Calculated properties

Q: What does r2SCAN+rVV10 give for AlCuLa (10-11) in P-62m?
A: The work function is 3.2 eV.

Q: What does r2SCAN give for the (201) surface of MoCo in P4/mmm?
A: The work function is 4.5 eV.